DFT results

At the DFT (PBEsol) level, a SnPbSeTe(1 0 0) slab (space group P4/nmm) (4.4 Å thick film) shows a VBM depth below vacuum of 4.61 eV. According to DFT (PBE), a FeB-type LaSi(0 1 0) slab (4.0 Å thick film) has a VBM depth below vacuum of 2.49 eV.